Q: What does HSE06 give for tetragonal PbTiO3 (space group P4mm) (-1.2% biaxial strain in the (001) plane)?
A: The calculated lowest direct bandgap is 3.945 eV.